Relaxed structures from a DFT study of interstitial B near the interface of HfO2/SiO2 on Si(001) (model 2)

They can include metastable forms and reference structures, such as a clean host or a free molecule. Learned potentials proposed many of the starting structures, and made any amorphous part.

A periodic cell (BH4Hf33O130Si122, charge +3), relaxed in r2SCAN:
290
Lattice="10.8885 0 0 0 10.8885 0 -0.2638 -0.329 39.0348" pbc="T T T"
O 7.862 7.94 0.222
O 2.679 8.043 0.24
O 2.596 2.527 0.418
Si 1.578 6.872 0.526
Si 8.937 9.135 0.529
Si 7.296 1.602 0.606
Si 8.916 3.418 0.694
Si 6.739 6.849 0.695
Si 3.779 9.165 0.713
Si 1.507 1.382 0.806
Si 3.692 3.662 0.793
Si 10.711 7.992 1.728
Si 5.414 2.475 1.874
Si 7.961 5.2 1.91
Si 10.692 2.524 1.985
Si 2.555 5.3 2.033
Si 8.029 10.737 2.035
Si 5.288 8.024 2.103
Si 2.624 10.676 2.077
Si 9.4 6.605 3.182
Si 4.043 1.165 3.32
Si 1.158 3.93 3.324
Si 6.634 3.884 3.324
Si 1.148 9.297 3.261
Si 9.445 1.122 3.389
Si 3.945 6.603 3.39
Si 6.644 9.413 3.39
Si 2.606 2.549 4.638
Si 8.057 7.97 4.632
Si 8.032 2.525 4.683
Si 5.299 5.224 4.727
Si 10.706 5.292 4.682
Si 2.534 7.977 4.679
Si 10.776 10.647 4.731
Si 5.302 10.727 4.786
Si 1.265 1.164 6.011
Si 9.377 3.901 6.033
Si 1.201 6.617 6.042
Si 6.685 6.615 6.01
Si 3.906 9.331 6.048
Si 6.686 1.196 6.08
Si 3.93 3.885 6.065
Si 9.389 9.308 6.055
Si 5.319 2.549 7.439
Si 10.774 2.528 7.373
Si 2.57 5.264 7.417
Si 8.024 5.262 7.408
Si 5.301 7.961 7.388
Si 10.749 7.963 7.434
Si 2.579 10.703 7.428
Si 8.033 10.691 7.422
Si 9.408 1.18 8.744
Si 6.663 9.313 8.749
Si 3.963 1.165 8.754
Si 1.219 3.891 8.754
Si 6.683 3.918 8.789
Si 3.942 6.62 8.773
Si 9.383 6.603 8.77
Si 1.22 9.331 8.777
Si 2.612 2.543 10.102
Si 8.088 2.565 10.14
Si 10.733 5.236 10.131
Si 8.024 7.962 10.139
Si 5.313 10.681 10.111
Si 10.715 10.672 10.126
Si 5.309 5.272 10.155
Si 2.589 7.988 10.164
Si 1.221 1.167 11.377
Si 6.713 1.154 11.401
Si 3.97 3.882 11.489
Si 1.181 6.605 11.469
Si 6.681 6.617 11.518
Si 9.354 9.32 11.518
Si 3.973 9.356 11.514
Si 9.422 3.92 11.571
Si -0.026 2.494 12.834
Si 5.399 2.485 12.788
Si 2.56 5.256 12.807
Si 2.543 10.756 12.791
Si 10.699 7.929 12.886
Si 5.372 8.021 12.896
Si 7.991 10.724 12.864
Si 8.005 5.274 12.957
Si 3.928 1.234 14.105
Si 9.45 1.158 14.135
Si 3.959 6.609 14.112
Si 1.217 9.349 14.114
Si 1.343 3.817 14.233
Si 6.684 3.797 14.267
Si 6.627 9.458 14.333
Si 9.308 6.671 14.375
Si 4.926 4.899 15.351
Si 10.506 4.897 15.397
Si 2.761 8.153 15.402
Si 3.368 3.108 15.458
Si 10.614 10.524 15.478
Si 8.335 2.628 15.578
Si 4.838 10.524 15.573
Si 8.245 8.44 15.731
O 9.385 3.832 15.906
O 3.831 9.28 15.918
O 9.494 9.45 16.03
H 0.373 0.276 16.653
O 0.446 5.285 16.713
O 2.024 7.456 16.661
H 5.228 5.255 16.765
O 5.033 0.398 16.996
O 8.024 1.853 16.966
O 3.793 2.709 17.009
O 7.526 8.285 17.198
Si 1.167 6.423 17.551
Si 4.632 1.675 17.937
O -0.025 7.257 18.238
Si 7.584 1.417 18.477
O 2.156 5.575 18.514
O 7.526 10.67 18.515
O 6.068 2.044 18.627
Si 7.558 9.06 18.64
O 3.867 7.421 19.047
O 3.554 1.472 19.148
O 8.886 8.583 19.431
O 4.177 9.952 19.395
O 6.314 8.483 19.528
O 8.641 1.966 19.572
Si 10.321 7.853 19.628
Si 3.088 6.147 19.694
Si 4.734 8.517 19.86
Si 3.637 0.312 20.244
O 4.227 5.157 20.226
O 0.567 8.742 20.283
O 10.437 3.764 20.573
O 9.937 6.574 20.614
Si 9.643 2.347 20.829
O 6.831 5.735 20.809
O 2.024 6.517 20.889
O 2.238 -0.154 20.961
O -0.136 1.126 21.028
Si 5.436 5.079 21.298
O 4.217 8.329 21.404
O 4.603 0.702 21.459
O 5.57 3.529 21.698
Hf 1.973 8.467 21.682
Hf 0.253 5.177 21.83
Hf 8.265 6.654 21.774
O 6.998 10.496 21.823
Si 1.039 0.514 21.946
O 8.767 2.382 22.208
O 9.081 8.681 22.293
Si 5.642 0.206 22.554
O 6.789 7.922 22.596
Si 7.643 9.32 22.735
O 0.698 9.969 22.687
O 5.074 5.733 22.802
O 9.221 5.364 22.857
O 0.576 7.291 22.942
O 1.694 1.52 22.985
O 0.021 3.625 23.056
O 2.059 4.966 23.105
O 6.008 1.459 23.535
O 2.883 8.155 23.504
Hf 5.407 3.553 23.638
Hf 4.898 7.747 23.597
O 5.249 9.915 23.615
Hf 9.135 3.281 23.928
Hf 10.427 8.793 23.963
Hf 1.631 3.156 24.154
O 7.903 9.875 24.244
O 7.226 3.963 24.286
O 3.69 2.855 24.364
Hf 1.992 6.506 24.433
O 8.987 7.603 24.847
O 3.826 6.586 25.202
O 6.174 7.526 25.218
Hf 6.648 0.43 25.302
O 8.272 1.851 25.319
O -0.115 2.379 25.274
O 0.643 5.181 25.278
O -0.047 10.207 25.386
O 0.693 7.79 25.585
O 5.276 4.426 25.853
O 9.125 4.414 25.966
Hf 9.991 6.266 26.033
O 5.835 2.002 26.229
O 2.035 3.375 26.183
Hf 7.642 8.579 26.265
Hf 9.81 0.816 26.365
Hf 7.192 3.588 26.402
O 5.646 10.063 26.425
Hf 3.923 2.817 26.482
O 8.192 10.515 26.632
Hf 5.267 6.345 26.695
Hf 1.093 9.366 27.043
Hf 0.234 3.655 27.066
O 3.347 1.065 27.242
O 9.153 7.64 27.347
O 3.01 9.004 27.337
O 6.914 5.257 27.523
O 6.478 7.815 27.737
O 9.774 2.261 27.819
O -0.097 5.553 27.811
O 0.087 -0.003 27.905
Hf 4.508 10.344 28.12
O 3.932 6.333 28.215
O 3.841 3.614 28.332
O 7.323 2.818 28.371
O 1.157 2.68 28.594
O 0.864 8.075 28.552
O 6.537 10.287 29.053
O 4.819 1.168 29.244
Hf 10.049 7.058 29.171
Hf 2.833 7.803 29.24
Hf 2.908 1.885 29.283
O 2.637 10.625 29.389
Hf 7.23 4.605 29.475
O 4.562 8.745 29.55
Hf 10.616 1.429 29.625
Hf 6.724 1.337 29.654
O 9.006 5.397 29.735
Hf 6.516 8.248 29.719
Hf 4.168 4.91 29.908
O 8.689 8.403 29.917
O 6.038 6.19 29.962
O 8.679 0.8 30.194
O 5.695 3.47 30.274
O 2.706 6.138 30.456
O -0.048 10.397 30.692
O 1.531 1.457 30.782
O 3.034 3.425 30.815
O -0.142 6.601 30.996
O 10.504 2.969 31.067
O 2.125 8.428 31.117
Hf 8.986 10.005 31.234
O 7.883 3.861 31.405
Hf 1.979 10.39 31.357
Hf 9.786 4.795 31.602
O 7.013 9.163 31.591
O 6.36 1.246 31.714
O 3.869 0.043 31.846
Hf 1.619 2.992 32.152
O 4.979 5.036 32.205
Hf 1.564 6.749 32.204
Hf 6.181 3.372 32.334
O 0.867 4.79 32.493
Si 5.163 0.53 32.613
O 5.332 7.676 32.701
Si 6.385 8.838 33.065
O 1.273 0.227 33.152
Si 4.682 6.28 33.245
O 9.006 10.32 33.202
O 9.037 5.406 33.327
O 4.789 1.964 33.384
O 3.114 6.452 33.395
O 0.542 7.8 33.53
O 5.721 10.242 33.562
B 3.412 2.119 33.705
O 7.541 8.433 34.131
O 6.691 3.735 34.178
O 0.785 2.531 34.327
Si 1.472 0.996 34.522
O 5.426 6.014 34.637
Si 8.645 9.572 34.602
O 3.059 1.33 34.775
Si 9.133 5.352 34.931
Si 0.096 7.764 35.065
Si 6.358 4.86 35.268
O 9.992 9.026 35.317
O 9.819 3.953 35.403
O 10.077 6.507 35.489
Si 0.458 3.547 35.62
O 1.462 4.804 35.723
O 7.749 5.502 35.748
O 0.8 0.303 35.808
O 7.893 10.434 35.772
O 1.405 7.526 36.029
O 5.509 4.305 36.52
Si 1.836 6.09 36.667
O 0.628 2.626 36.944
O 3.438 6.052 36.923
Si 0.189 1.07 37.096
O 9.475 1.041 37.173
Si 8.285 -0.048 37.279
Si 4.602 5.127 37.56
O 7.044 0.637 38.104
O 1.038 5.884 38.097
O 8.875 9.582 38.147
O 0.769 0.388 38.436
H 9.044 3.496 38.356
O 3.909 3.981 38.443
O 5.592 6.048 38.458
H 4.151 9.444 38.554

A periodic cell (BH4Hf33O130Si122, charge +2, net moment 1 μB), relaxed in r2SCAN:
290
Lattice="10.8885 0 0 0 10.8885 0 -0.2638 -0.329 39.0348" pbc="T T T"
O 7.905 7.968 0.216
O 2.701 8.062 0.279
O 2.62 2.551 0.395
Si 7.327 1.617 0.61
Si 1.597 6.899 0.606
Si 8.977 9.161 0.553
Si 8.941 3.431 0.711
Si 6.79 6.873 0.707
Si 3.808 9.182 0.747
Si 1.533 1.401 0.787
Si 3.695 3.695 0.82
Si 10.73 8.02 1.76
Si 5.433 2.502 1.856
Si 7.992 5.22 1.917
Si 10.722 2.527 1.98
Si 8.049 10.753 2.037
Si 2.567 5.308 2.079
Si 5.323 8.03 2.107
Si 2.641 10.705 2.074
Si 9.421 6.622 3.205
Si 4.064 1.192 3.32
Si 6.657 3.898 3.323
Si 1.176 9.324 3.28
Si 9.47 1.135 3.394
Si 1.166 3.933 3.351
Si 3.976 6.617 3.41
Si 6.665 9.429 3.402
Si 2.626 2.561 4.644
Si 8.074 7.987 4.639
Si 8.053 2.537 4.676
Si 5.324 5.234 4.732
Si 10.72 5.301 4.695
Si 2.56 7.993 4.682
Si 10.796 10.665 4.739
Si 5.316 10.744 4.78
Si 1.286 1.177 6.022
Si 9.388 3.91 6.043
Si 1.224 6.629 6.046
Si 6.706 6.627 6.02
Si 6.705 1.208 6.077
Si 3.95 3.896 6.072
Si 3.925 9.346 6.055
Si 9.408 9.32 6.064
Si 10.789 2.538 7.372
Si 5.339 2.556 7.435
Si 2.587 5.274 7.415
Si 8.038 5.27 7.411
Si 5.316 7.972 7.385
Si 10.769 7.971 7.431
Si 2.596 10.712 7.43
Si 8.047 10.703 7.417
Si 9.423 1.187 8.745
Si 6.678 9.322 8.749
Si 3.981 1.173 8.756
Si 1.235 3.9 8.754
Si 6.695 3.926 8.793
Si 3.957 6.63 8.775
Si 9.402 6.611 8.769
Si 1.235 9.34 8.78
Si 2.626 2.548 10.094
Si 8.102 2.572 10.134
Si 10.747 5.241 10.125
Si 5.319 5.276 10.15
Si 8.04 7.968 10.127
Si 5.327 10.686 10.105
Si 10.726 10.677 10.12
Si 2.604 7.995 10.16
Si 1.234 1.17 11.372
Si 6.728 1.159 11.396
Si 3.979 3.885 11.487
Si 1.195 6.609 11.465
Si 6.696 6.623 11.508
Si 9.367 9.322 11.515
Si 3.986 9.362 11.514
Si 9.437 3.925 11.568
Si -0.014 2.498 12.821
Si 5.407 2.484 12.774
Si 2.569 5.257 12.799
Si 8.002 10.725 12.85
Si 2.552 10.758 12.78
Si 8.013 5.275 12.941
Si 10.71 7.929 12.875
Si 5.389 8.022 12.881
Si 3.936 1.236 14.099
Si 9.461 1.159 14.124
Si 3.975 6.609 14.097
Si 1.226 9.347 14.109
Si 1.342 3.826 14.232
Si 6.689 3.796 14.253
Si 6.638 9.461 14.326
Si 9.315 6.67 14.365
Si 4.929 4.891 15.336
Si 3.365 3.106 15.441
Si 10.5 4.896 15.383
Si 2.779 8.15 15.375
Si 10.618 10.521 15.464
Si 8.337 2.627 15.551
Si 4.847 10.521 15.55
Si 8.254 8.437 15.706
O 9.383 3.829 15.906
O 3.842 9.277 15.914
O 9.497 9.45 16.032
H 0.376 0.272 16.642
O 2.06 7.431 16.641
O 0.416 5.289 16.719
H 5.229 5.244 16.753
O 8.015 1.847 16.945
O 5.038 0.386 16.989
O 3.783 2.704 17.004
O 7.537 8.271 17.186
Si 1.169 6.427 17.519
Si 4.628 1.665 17.913
O -0.002 7.302 18.203
Si 7.575 1.407 18.445
O 2.13 5.57 18.511
O 7.531 10.659 18.507
O 6.061 2.032 18.619
Si 7.559 9.05 18.616
O 3.554 1.45 19.135
O 3.89 7.377 19.05
O 8.874 8.557 19.436
O 4.153 9.915 19.384
O 6.318 8.48 19.52
O 8.63 1.956 19.551
Si 10.328 7.853 19.597
Si 3.075 6.121 19.682
Si 4.739 8.493 19.852
Si 3.631 0.287 20.222
O 4.184 5.1 20.226
O 0.556 8.739 20.289
O 10.439 3.726 20.568
O 9.954 6.552 20.562
O 6.791 5.734 20.749
Si 9.633 2.312 20.803
O 2.023 6.513 20.882
O 2.232 -0.175 20.951
O 10.735 1.084 20.997
Si 5.421 5.05 21.263
O 4.595 0.666 21.445
O 4.226 8.314 21.403
O 5.597 3.507 21.672
Hf 8.249 6.654 21.681
Hf 1.972 8.451 21.67
Hf 0.226 5.165 21.803
O 6.997 10.474 21.811
Si 1.022 0.487 21.921
O 8.764 2.337 22.19
O 9.076 8.656 22.273
Si 5.642 0.185 22.537
O 6.784 7.897 22.575
Si 7.639 9.293 22.72
O 0.692 9.952 22.685
O 9.173 5.369 22.783
O 5.069 5.701 22.777
O 1.659 1.516 22.949
O 0.568 7.272 22.93
O -0.025 3.647 23.07
O 2.036 4.946 23.077
O 5.999 1.442 23.515
O 2.883 8.131 23.495
Hf 5.407 3.539 23.609
Hf 4.894 7.71 23.577
O 5.266 9.904 23.622
Hf 9.1 3.226 23.915
Hf 10.411 8.764 23.944
Hf 1.6 3.14 24.124
O 7.91 9.841 24.229
O 3.671 2.856 24.312
O 7.215 3.93 24.291
Hf 1.982 6.478 24.413
O 8.982 7.568 24.839
O -0.159 2.33 25.242
O 3.819 6.541 25.179
O 6.162 7.487 25.206
Hf 6.617 0.373 25.278
O 8.241 1.798 25.306
O 0.65 5.143 25.275
O -0.066 10.166 25.382
O 0.68 7.75 25.571
O 5.266 4.388 25.833
O 9.11 4.373 25.954
Hf 9.984 6.227 26.017
O 1.997 3.285 26.149
O 5.813 1.955 26.205
Hf 7.638 8.527 26.252
Hf 9.776 0.769 26.356
Hf 3.91 2.789 26.415
Hf 7.173 3.53 26.413
O 5.621 10.023 26.419
O 8.167 10.461 26.621
Hf 5.251 6.311 26.689
Hf 0.191 3.605 27.027
Hf 1.065 9.319 27.032
O 3.341 1.041 27.226
O 9.129 7.567 27.341
O 2.982 8.984 27.315
O 6.883 5.199 27.525
O 6.471 7.781 27.725
O 9.72 2.214 27.801
O -0.113 5.5 27.794
O 0.065 -0.042 27.906
Hf 4.504 10.311 28.119
O 3.82 3.608 28.248
O 3.898 6.339 28.195
O 7.265 2.751 28.398
O 1.095 2.635 28.545
O 0.824 8.032 28.542
O 6.519 10.276 29.065
Hf 2.892 1.908 29.185
Hf 10.032 6.977 29.169
O 4.772 1.122 29.27
Hf 2.797 7.838 29.255
O 2.642 10.507 29.382
Hf 7.186 4.555 29.491
O 4.571 8.702 29.532
Hf 10.602 1.38 29.615
Hf 6.67 1.302 29.73
O 8.999 5.284 29.729
Hf 6.522 8.216 29.714
Hf 4.11 4.926 29.852
O 6.043 6.177 29.931
O 8.71 8.365 29.894
O 8.645 0.764 30.235
O 5.597 3.447 30.231
O 2.679 6.168 30.442
O 2.892 3.479 30.648
O 1.583 1.421 30.681
O -0.033 10.411 30.734
O -0.189 6.523 31.005
O 10.54 2.879 31.11
O 2.029 8.413 31.13
Hf 9.009 9.961 31.244
Hf 2.052 10.385 31.324
O 7.761 3.815 31.437
Hf 9.764 4.703 31.601
O 7.058 9.109 31.584
O 6.17 1.269 31.805
O 3.944 -0.24 31.895
Hf 1.661 2.904 32.136
O 4.906 5.081 32.091
Hf 1.53 6.696 32.206
Hf 5.971 3.343 32.298
O 0.874 4.713 32.457
O 5.386 7.627 32.673
Si 5.114 0.396 32.802
O 1.491 0.68 33.044
O 3.669 2.753 33.054
Si 6.471 8.741 33.068
Si 4.667 6.266 33.201
O 9.023 10.293 33.208
O 9.019 5.345 33.304
O 3.11 6.494 33.382
O 0.508 7.717 33.556
O 5.845 10.113 33.64
B 4.031 1.689 33.828
O 7.648 8.331 34.11
O 6.417 3.507 34.192
O 1.163 2.701 34.395
Si 1.699 1.124 34.574
O 5.448 5.925 34.557
Si 8.667 9.541 34.612
O 3.288 1.224 34.894
Si 9.142 5.279 34.905
Si 0.061 7.728 35.095
Si 6.277 4.72 35.241
O 9.956 3.927 35.306
O 10.031 9.042 35.328
O 9.981 6.503 35.499
O 0.887 0.386 35.736
Si 0.595 3.627 35.658
O 7.731 5.242 35.677
O 1.527 4.914 35.801
O 7.894 10.374 35.785
O 1.356 7.566 36.08
O 5.418 4.307 36.532
Si 1.872 6.184 36.762
O 0.677 2.66 36.952
O 3.48 6.187 36.975
O 9.525 1.024 37.066
Si 0.236 1.097 37.058
Si 8.331 -0.053 37.274
Si 4.606 5.197 37.599
O 7.109 0.665 38.092
O 1.062 5.925 38.161
O 8.94 9.608 38.166
O 0.807 0.414 38.395
H 9.066 3.489 38.364
O 5.677 6.063 38.442
O 3.862 4.096 38.488
H 4.171 9.448 38.574

A periodic cell (BH4Hf33O130Si122, charge +2, net moment 1 μB), relaxed in r2SCAN:
290
Lattice="10.8885 0 0 0 10.8885 0 -0.2638 -0.329 39.0348" pbc="T T T"
O 7.974 8.029 0.236
O 2.71 2.623 0.291
O 2.754 8.1 0.252
Si 7.369 1.665 0.634
Si 1.672 6.923 0.612
Si 9.05 9.22 0.557
Si 1.618 1.482 0.719
Si 8.99 3.485 0.702
Si 3.819 3.752 0.695
Si 6.842 6.963 0.743
Si 3.861 9.221 0.727
Si 10.802 8.067 1.747
Si 5.485 2.563 1.849
Si 10.805 2.592 1.941
Si 8.042 5.277 1.91
Si 2.693 5.341 2.028
Si 2.7 10.775 2.029
Si 8.127 10.81 2.046
Si 5.377 8.113 2.131
Si 9.481 6.679 3.194
Si 4.117 1.246 3.302
Si 1.259 3.991 3.31
Si 6.712 3.956 3.318
Si 1.244 9.388 3.254
Si 9.555 1.203 3.377
Si 4.046 6.665 3.404
Si 6.733 9.5 3.414
Si 2.685 2.612 4.631
Si 8.135 8.04 4.636
Si 8.12 2.595 4.66
Si 5.388 5.288 4.735
Si 10.798 5.353 4.663
Si 2.619 8.047 4.662
Si -0.025 10.72 4.726
Si 5.373 10.811 4.776
Si 1.346 1.232 6.015
Si 9.458 3.969 6.023
Si 1.28 6.688 6.031
Si 6.768 6.682 6.019
Si 3.984 9.4 6.042
Si 6.766 1.271 6.069
Si 4.005 3.949 6.065
Si 9.468 9.379 6.054
Si -0.045 2.59 7.363
Si 5.395 2.612 7.431
Si 2.639 5.329 7.404
Si 8.103 5.322 7.401
Si 5.37 8.026 7.379
Si 10.823 8.024 7.422
Si 2.653 10.762 7.422
Si 8.101 10.757 7.409
Si 9.474 1.242 8.739
Si 1.286 3.954 8.747
Si 6.729 9.377 8.743
Si 4.035 1.225 8.751
Si 6.751 3.982 8.786
Si 4.007 6.683 8.768
Si 9.455 6.666 8.766
Si 1.287 9.392 8.775
Si 2.673 2.598 10.088
Si 8.149 2.622 10.131
Si 5.367 5.328 10.144
Si 10.796 5.292 10.123
Si 8.085 8.019 10.124
Si 5.375 10.735 10.105
Si 10.773 10.727 10.115
Si 2.651 8.045 10.158
Si 1.279 1.221 11.37
Si 6.772 1.21 11.396
Si 4.024 3.936 11.482
Si 1.241 6.66 11.466
Si 6.737 6.677 11.508
Si 4.029 9.411 11.515
Si 9.41 9.373 11.513
Si 9.481 3.976 11.566
Si 2.592 -0.083 12.782
Si 0.026 2.544 12.822
Si 5.446 2.532 12.774
Si 2.611 5.303 12.8
Si 8.051 5.325 12.939
Si 10.748 7.977 12.875
Si 5.424 8.068 12.889
Si 8.042 10.773 12.852
Si 9.499 1.207 14.128
Si 3.974 1.286 14.104
Si 4.009 6.653 14.11
Si 1.262 9.395 14.111
Si 1.379 3.873 14.232
Si 6.726 3.846 14.252
Si 6.672 9.513 14.331
Si 9.347 6.719 14.366
Si 4.965 4.932 15.346
Si 10.531 4.942 15.383
Si 2.805 8.195 15.387
Si 3.394 3.15 15.454
Si 10.652 10.567 15.469
Si 8.367 2.674 15.554
Si 4.875 10.569 15.56
Si 8.282 8.487 15.715
O 9.419 3.871 15.913
O 3.874 9.32 15.915
O 9.528 9.498 16.037
H 0.411 0.315 16.647
O 0.451 5.348 16.711
O 2.08 7.493 16.661
H 5.271 5.284 16.762
O 8.021 1.892 16.941
O 5.044 0.428 17.005
O 3.787 2.741 17.02
O 7.555 8.324 17.19
Si 1.172 6.493 17.53
Si 4.632 1.704 17.934
O -0.015 7.36 18.196
Si 7.583 1.454 18.445
O 2.104 5.641 18.549
O 7.537 10.705 18.514
O 6.069 2.078 18.627
Si 7.56 9.094 18.627
O 3.871 7.431 19.1
O 3.564 1.489 19.162
O 8.874 8.602 19.448
O 4.171 9.962 19.414
O 8.64 2.017 19.54
O 6.317 8.51 19.524
Si 10.324 7.888 19.607
Si 3.054 6.175 19.723
Si 4.743 8.537 19.892
Si 3.62 0.322 20.249
O 4.158 5.141 20.244
O 0.564 8.751 20.307
O 10.465 3.774 20.576
O 9.946 6.575 20.556
Si 9.643 2.365 20.795
O 6.765 5.755 20.767
O 2.012 6.546 20.941
O 2.214 -0.151 20.959
O 10.721 1.116 20.978
Si 5.393 5.08 21.283
O 4.234 8.366 21.447
O 4.559 0.688 21.498
O 5.535 3.53 21.678
Hf 8.237 6.677 21.68
Hf 1.949 8.496 21.729
Hf 0.234 5.22 21.814
O 6.972 10.47 21.757
Si 0.994 0.513 21.918
O 8.774 2.404 22.177
O 9.079 8.636 22.252
Si 5.662 0.214 22.534
O 6.792 7.927 22.618
Si 7.661 9.327 22.689
O 0.651 9.989 22.696
O 9.169 5.41 22.793
O 5.05 5.733 22.796
O 1.635 1.555 22.928
O 0.545 7.325 22.99
O -0.01 3.712 23.082
O 2.045 4.989 23.142
O 6.052 1.479 23.489
O 2.888 8.174 23.546
Hf 5.364 3.525 23.614
Hf 4.897 7.71 23.613
O 5.349 9.963 23.681
Hf 9.103 3.305 23.9
Hf 10.344 8.82 24.006
Hf 1.614 3.156 24.126
O 8.054 9.964 24.132
O 7.179 3.962 24.249
O 3.672 2.746 24.332
Hf 1.944 6.523 24.468
O 8.938 7.661 24.967
Hf 6.656 0.363 25.236
O -0.126 2.387 25.22
O 3.797 6.53 25.188
O 8.257 1.834 25.259
O 6.133 7.483 25.261
O 0.626 5.213 25.369
O 0.021 10.218 25.395
O 0.643 7.8 25.651
O 5.199 4.325 25.861
O 9.088 4.433 25.92
O 2.044 3.345 26.145
Hf 9.938 6.287 26.123
O 5.823 1.899 26.213
Hf 9.799 0.807 26.279
Hf 7.157 3.558 26.348
Hf 3.891 2.662 26.449
Hf 7.511 8.538 26.405
O 5.692 9.977 26.431
O 8.189 10.483 26.579
Hf 5.163 6.253 26.723
Hf 0.237 3.67 27.035
Hf 1.14 9.34 27.078
O 3.275 0.881 27.208
O 3.035 8.789 27.331
O 6.874 5.221 27.477
O 9.011 7.585 27.478
O 9.771 2.259 27.702
O 6.291 7.718 27.806
O 0.061 -0.032 27.888
O 10.698 5.526 27.886
Hf 4.503 10.096 28.122
O 7.359 2.787 28.248
O 3.832 6.157 28.243
O 3.804 3.403 28.34
O 1.144 2.64 28.523
O 0.808 8.048 28.581
O 6.504 10.049 29.05
O 4.721 0.894 29.247
Hf 2.848 1.699 29.206
Hf 9.965 7.102 29.283
Hf 2.76 7.636 29.304
Hf 6.678 1.217 29.433
Hf 10.53 1.323 29.446
Hf 7.194 4.514 29.41
O 2.51 10.334 29.378
O 4.474 8.578 29.647
O 8.659 0.691 29.748
O 8.863 5.482 29.802
Hf 6.421 8.076 29.833
Hf 4.107 4.667 29.973
O 5.918 5.992 29.972
O 5.711 3.197 30.11
O 8.558 8.375 30.088
O 2.682 5.959 30.506
O 1.392 1.266 30.566
O 10.585 10.312 30.842
O 2.93 3.154 30.87
O 10.467 2.881 31.026
O -0.121 6.464 31.015
O 2.046 8.274 31.224
Hf 8.596 10.152 31.231
O 7.898 3.747 31.276
Hf 1.75 10.25 31.285
O 6.805 1.05 31.402
Hf 9.715 4.746 31.612
O 6.741 9.04 31.711
Hf 1.335 2.715 32.048
O 3.53 0.08 32.09
Hf 6.341 2.872 32.092
O 4.967 4.586 32.089
Hf 1.57 6.523 32.285
O 0.769 4.583 32.511
O 5.458 7.176 32.831
O 1.089 0.697 32.964
Si 4.733 5.762 33.212
Si 6.162 8.589 33.173
O 8.816 10.294 33.209
O 8.865 5.238 33.322
O 3.174 6.067 33.365
Si 4.26 0.151 33.516
O 0.482 7.438 33.645
O 5.171 1.537 33.713
O 5.153 9.72 33.773
O 7.164 2.696 33.912
O 7.375 8.408 34.236
O 1.532 2.606 34.409
Si 1.607 0.909 34.479
O 5.455 5.188 34.519
B 6.061 2.276 34.564
Si 8.521 9.527 34.608
O 3.095 0.319 34.662
Si 9.048 5.021 34.912
O 10.106 3.771 35.077
Si -0.113 7.535 35.132
O 9.866 8.873 35.234
O 9.791 6.31 35.547
Si 0.735 3.561 35.559
O 0.68 0.39 35.676
O 5.694 2.844 35.743
Si 6.088 4.47 35.819
O 7.696 4.751 35.784
O 1.568 4.899 35.778
O 7.892 10.451 35.808
O 1.173 7.483 36.153
Si 1.872 6.154 36.774
O 0.726 2.665 36.903
O 3.492 6.225 36.943
Si 0.201 1.136 37.044
O 9.492 1.122 37.155
Si 8.329 0.003 37.303
Si 4.744 5.327 37.518
O 7.093 0.685 38.126
O 1.144 5.858 38.207
O 8.979 9.658 38.156
O 0.853 0.463 38.352
H 9.094 3.557 38.353
O 4.109 4.084 38.351
O 5.675 6.231 38.486
H 4.24 9.468 38.553
